Calculated properties

[HSE06-D3(BJ)//r²SCAN+rVV10] a-SiO2 (4.1 OH/nm²), MoCl5 adsorbed on a full inhibitor layer of butanoic acid (bound by nPrCOOH + OH* → C4H7O2* + H2O; 3.4 per nm²), 1.45 nm² periodic slab model (remark: not checked against measurements; one patch of a glass that a learned potential made; the slab has a lower form): adsorption energy for molecular (undissociated) adsorption, negative if favorable = -1.32 eV
[r²SCAN+rVV10] a-Al2O3 (7.2 OH/nm²), dicarbonyl(methylcyclopentadienyl)(nitrosyl)molybdenum adsorbed on a full inhibitor layer of acetylacetone (enol) (bound by Hacac + OH* → C5H7O2* + H2O; 3.6 per nm²), 1.11 nm² periodic slab model (remark: not checked against measurements; one patch of a glass that a learned potential made; the slab has a lower form): adsorption energy for molecular (undissociated) adsorption, negative if favorable = -0.64 eV